Calculated properties

| Compound | Case | Method | Remark | Energy relative to the wurtzite phase [meV per formula unit] |
|---|---|---|---|---|
| zinc blende Al0.67Sc0.33N with Ca on 8.33% of the cation sites and Hf on 8.33% of the cation sites | stress-free, one quasi-random Al24Sc16Hf4Ca4N48 cell | HSE06 on r²SCAN+rVV10 geometries | not checked against measurements | 141.5 |
| zinc blende GaN with Be on 8.33% of the cation sites and Sn on 8.33% of the cation sites | stress-free, one quasi-random Ga40Be4Sn4N48 cell | GGA-PBEsol | not checked against measurements | -5.5 |
| layered hexagonal (held flat) Al0.75Sc0.25N with Mg on 4.17% of the cation sites and Hf on 4.17% of the cation sites | stress-free, one quasi-random Al32Sc12Hf2Mg2N48 cell | HSE06 on r²SCAN+rVV10 geometries | not checked against measurements | 78.5 |
| Li/Hf co-doped rocksalt AlN with 8.33% Li and 16.7% Hf on the cation sites | stress-free, one quasi-random Al36Hf8Li4N48 cell | r²SCAN | the same calculation in r2SCAN+rVV10 missed its lab check | 195.0 |
| layered hexagonal (held flat) AlN with Mg on 12.5% of the cation sites and Hf on 12.5% of the cation sites, with the dopants confined to every second basal plane | stress-free, Al36Mg6Hf6N48 cell | LDA | not checked against measurements | 102.5 |
| rock salt AlN with Ga on 12.5% of the cation sites and La on 12.5% of the cation sites | stress-free, one quasi-random Al36Ga6La6N48 cell | r²SCAN+rVV10 | this method missed its lab check | 494.2 |
| nonpolar layered hexagonal Zn0.67Mg0.33O in which the layers are held flat, lithium substitutes for 4.17% of the cations and 2.08% of the oxygen sites are left empty to compensate | stress-free, one quasi-random Zn30Mg16Li2O47 cell | r²SCAN+rVV10 | not checked against measurements | 24.2 |
| layered hexagonal (held flat) AlN with Sr on 8.33% of the cation sites and Sn on 8.33% of the cation sites | stress-free, one quasi-random Al40Sr4Sn4N48 cell | r²SCAN | not checked against measurements | 317.1 |
| calcium and germanium co-doped zinc blende GaN, 12.5 at.% Ca and 12.5 at.% Ge on the cation sublattice | stress-free, one quasi-random Ga36Ca6Ge6N48 cell | HSE06 on r²SCAN+rVV10 geometries | not checked against measurements | 7.3 |
| hexagonal Al0.75Sc0.25N (layered, basal planes fixed flat) with site occupancies of 2.08% Hf (cation) and 2.08% C (anion) | stress-free, one quasi-random Al35Sc12HfCN47 cell | r²SCAN+rVV10 | not checked against measurements | 103.9 |
| ZnO, layered hexagonal, buckling suppressed by constraint, cation-site dopants Na (16.7%) and In (16.7%) | stress-free, one quasi-random Zn32Na8In8O48 cell | HSE06 on r²SCAN+rVV10 geometries | not checked against measurements | 48.8 |
| AlN, layered hexagonal, buckling suppressed by constraint, cation-site dopants Sr (8.33%) and Ti (8.33%) | stress-free, one quasi-random Al40Sr4Ti4N48 cell | GGA-PBEsol | not checked against measurements | 215.2 |